Computed values

With r²SCAN, we obtain for ordered Mg$_{0.2}$Cd$_{0.8}$Te$_{0.6}$S$_{0.4}$ (Cm, monoclinic) a mean distance from Te to its 4 nearest neighbours of 2.812 Å and a mean distance from S to its 4 nearest neighbours of 2.568 Å.
Calculations on ordered Cd$_{0.25}$Zn$_{0.75}$Se$_{0.25}$Te$_{0.5}$S$_{0.25}$ (Pm, monoclinic) with HSE yield a mean distance from Te to its 4 nearest neighbours of 2.656 Å and a mean distance from S to its 4 nearest neighbours of 2.478 Å.
With r²SCAN, we obtain for ordered Zn$_{0.25}$Mg$_{0.75}$Se$_{0.25}$Te$_{0.5}$S$_{0.25}$ (Pm, monoclinic) a mean distance from Te to its 4 nearest neighbours of 2.753 Å and a mean distance from S to its 4 nearest neighbours of 2.462 Å.
With GGA-PBEsol, we obtain for Ge2SnTe3S (Cm) a mean distance from Te to its 4 nearest neighbours of 2.951 Å and a mean distance from S to its 4 nearest neighbours of 2.586 Å.
With GGA-PBEsol, we obtain for Ge2SnTe4 (C2/m) a mean distance from Te to its 4 nearest neighbours of 2.940 Å.
With r²SCAN, we obtain for LiAg$_{2}$AsTeSe$_{3}$ (P1, triclinic) a mean distance from Te to its 4 nearest neighbours of 2.718 Å.
Calculations on TeSe$_{3}$O$_{8}$ (C2, monoclinic) with r²SCAN yield a mean distance from Te to its 4 nearest neighbours of 2.036 Å and a mean distance from Se to its 4 nearest neighbours of 1.922 Å.
With r²SCAN, we obtain for SnHgAg$_{2}$S$_{2}$TeSe (P1, triclinic) a mean distance from Te to its 4 nearest neighbours of 2.798 Å.
With r²SCAN, we obtain for Hg$_{2}$Cd$_{4}$Se$_{4}$TeS (Cm, monoclinic) a mean distance from Te to its 4 nearest neighbours of 2.794 Å and a mean distance from S to its 4 nearest neighbours of 2.594 Å.
With rVV10, we obtain for Mg$_{3}$Te$_{2}$S (Cm, monoclinic) a mean distance from Te to its 4 nearest neighbours of 2.834 Å and a mean distance from S to its 4 nearest neighbours of 2.522 Å.
With r²SCAN, we obtain for Cd$_{3}$Te$_{2}$Se (Cmc2$_{1}$, orthorhombic) a mean distance from Te to its 4 nearest neighbours of 2.837 Å.
With r²SCAN, we obtain for Cu2HgSnTe3Se (Cm) a mean distance from Te to its 4 nearest neighbours of 2.699 Å and a mean distance from Se to its 4 nearest neighbours of 2.553 Å.
With HSE, we obtain for ordered CsLiCdTe$_{0.5}$Se$_{1.5}$ (C2, monoclinic) a mean distance from Te to its 4 nearest neighbours of 2.845 Å and a mean distance from Se to its 4 nearest neighbours of 2.675 Å.
Calculations on Cu$_{3}$SbTe$_{2}$S$_{2}$ (Cmm2, orthorhombic) with r²SCAN yield a mean distance from Te to its 4 nearest neighbours of 2.628 Å.